DFT results

zinc-blende GaAs, interstitial tantalum atom (Ta_i), charge +1, spin 1, about C3v symmetry, nucleus: Ta with 4 Ga at 2.52 to 2.70 Å and 6 As at 2.83 to 2.89 Å, part of the defect and with the most spin
functional: DFT-HSE06
remark: transition-metal guests' couplings missed their lab check; much of the isotropic part may be the PAW potential's error; the PAW potential made test molecules' isotropic parts too large; the orbital term is left out, and may be large; the isotropic part lacks core polarization; in a test radical the isotropic part was over 25% off the all-electron value
¹⁸¹Ta hyperfine matrix eigenvalue with the smallest absolute value: -143 MHz
tantalum-181 hyperfine A-tensor principal value of intermediate magnitude: -143 MHz
¹⁸¹Ta A-tensor principal component with the largest absolute value: -194 MHz

initially bare diamond(100), with symmetric dimers (2×1), after adsorbing 11.9 HF per nm², removal of one surface atom as CF2(g), 1.01 nm² cell
functional: r²SCAN+rVV10
remark: not checked against measurements; an upper bound; r2SCAN+rVV10's magnetism here may be an artefact
lowest-energy removal cost among the sites examined, any ligands taken off the surface: 8.34 eV

monoclinic HfO2 [P21/c], Tc on Hf's site, charge +2, spin 1/2, about C1 symmetry
functional: DD-PBE0 on HSE06 geometries
net unpaired spin on all hafnium atoms combined: 0.02 electrons
net unpaired spin on all oxygen atoms combined: 0.18 electrons
net unpaired spin on all technetium atoms combined: 0.81 electrons

Ge(111), with one H on each top Ge atom, etch step (*Ge)SiH(OH)2 + H2O(g) → *GeH + SiH(OH)3(g) (H2O breaking the last Si-Ge back bond), 1.25 nm² cell
functional: r²SCAN+rVV10
remark: its k-points omit Γ, so the gap may be too wide
vacuum-aligned HOMO level of the starting slab: -5.02 eV
E_LUMO (slab, before reaction, vs. vacuum): -3.53 eV
E_HOMO − E_vac of the slab (after the step, any gaseous product desorbed): -4.69 eV

α-cristobalite SiO2(101) slab bearing 4.9 single silanols (≡Si-OH) per square nanometer of surface, band of the twist of SiH2 bonded to two O (one mode per cell) at the reacting site after the step O-SiH2I* + H2O → O-SiH2(OH)* + HI (earlier: SiH2I2 binds at O-H and loses I as HI), cell area 1.6 nm²
functional: r²SCAN+rVV10
remark: not checked against measurements; the product may have lower forms
IR band intensity per simulation cell (electric field along the surface normal): 2.1 km/mol

ZnEt2 adsorbed on GaN(10-10), with one OH on each top Ga and one H on each top N, non-dissociative adsorption, θ = 1.01 nm⁻²
functional: r²SCAN+rVV10
adsorbate net charge from Bader analysis: -0.03 e
VL shift upon adsorption: 0.39 eV

the reaction CH2CHCH* → CHCHCH* + H* on Ni-terminated δ-Ni2Si(100) (axes b < a < c) precovered with 15.3 Si per nm², 1.05 nm² cell
functional: rev-vdW-DF2
remark: this method missed its lab check on clean surfaces' barriers
Ea,rev (from separately adsorbed products): 1.36 eV
ΔEa,app (covered − clean), with gas-phase reference states: 0.58 eV

adsorbed CoCl on Si-terminated CoSi2(111) carrying 9.0 pre-adsorbed Cl per nm², surface cell area 1.12 nm²
functional: optB88-vdW//rev-vdW-DF2
remark: the same calculation in rev-vdW-DF2 missed its lab check on clean surfaces; the surface itself rearranges; the layer rearranges into a higher form than its reference, and a lower one may exist; may include a further rebuilding of the surface
formation energy with Co(s), HCl(g) and H2(g) as reference states: 0.61 eV
adsorption energy relative to that on the clean surface (positive = destabilized): 1.79 eV

bixbyite In2O3 [Ia-3], Mo on In's site next to a vacancy of In, charge +1, spin 1/2, on the In site with 6 O at a mean 2.18 Å and the In site with 6 O at a mean 2.19 Å, about C1 symmetry, nucleus: O with 4 In at 2.16 to 2.22 Å, 2.66 Å from the atom with the most spin
functional: DFT-HSE06
remark: this charge is never the stable one; the sign means little, as η is near 1
¹⁷O quadrupole coupling constant: -1.40 MHz
ηQ: 0.93

Al(N(CH3)2)I adsorbed on Al-terminated D023-ZrAl3(110)
functional: optB88-vdW//rev-vdW-DF2
remark: the same calculation in rev-vdW-DF2 missed its lab check
formation energy relative to Al(s), CH4(g), NH3(g), HI(g) and H2(g): -1.63 eV

ordered Hf0.5Zr0.5O2 [Pc, No. 7], hydrogen–tungsten defect pair (H_i–W_Hf), polar orthorhombic phase, Hf and Zr in alternate (001) planes, charge -2, spin 1/2, about C1 symmetry, nucleus: Zr with 7 O at 2.05 to 2.22 Å, 3.44 Å from the atom with the most spin
functional: PBEsol on HSE06 geometries
integrated spin magnetization in the atom's Voronoi volume: 0.008 electrons

amorphous InGaZnO4 (cooled at 3 K/ps), Ga atom (bonded to 5 O; 3.23 Å from the defect) at interstitial H (charge -1; as a hydroxyl; nearest metals Ga at 2.4 Å, Ga at 2.4 Å, Zn at 2.6 Å, Ga at 3.2 Å and Ga at 3.3 Å)
functional: DFT-r2SCAN
remark: such values missed their lab check; a learned potential made the glass; it may ionize in a larger cell; metals trap two of the electrons, and in HSE06 such forms are almost never as stable as charge +1; the sign means little, as η is near 1
⁷¹Ga C_Q: -15.2 MHz
asymmetry parameter η of the electric field gradient tensor: 0.95

tetragonal PbTiO3, interstitial cobalt atom (Co_i)
functional: DFT-HSE06
remark: a lower state may be missing; a charge may not be stable; this method missed its lab check
lowest stable charge state: -1 e

one magnesium atom on free-standing monolayer 1H-MoSe2 with oxygen in place of one selenium of the upper face, in its adsorbed configuration, reached from the upper face
functional: r²SCAN+rVV10
Mg Bader charge: 0.96 e
local magnetic moment on the Mg atom from Hirshfeld partitioning: 0.00 Bohr magnetons
total spin moment M_tot: 0.0 Bohr magnetons
shortest Mg-O distance: 1.98 Å

ordinary bond between two Ge atoms near the GeO2/Ge(001) boundary in model 2, 0.0 Å into the Ge from interface 1, total charge 0, reaction: Ge-Ge + HF → Ge-F + H-Ge
functional: HSE06 + transition-state theory with a kT/h prefactor
remark: one path at one site in one model; may include a change elsewhere in the stack; the products have a lower arrangement; not checked against measurements
base-10 logarithm of the reverse rate constant (s⁻¹) including zero-point energy at 125 °C: -0.9
base-10 logarithm of the reverse rate constant (s⁻¹) including zero-point energy at 400 °C: 5.0

ZnO in the flat-layer P6_3/mmc-type hexagonal structure (planarity imposed), 25% of cation sites occupied by Mn, zero stress, one Zn36Mn12O48 special quasirandom structure (SQS)
functional: DFT-r2SCAN
remark: not checked against measurements
a-axis lattice constant: 3.467 Å
unit-cell edge c: 4.473 Å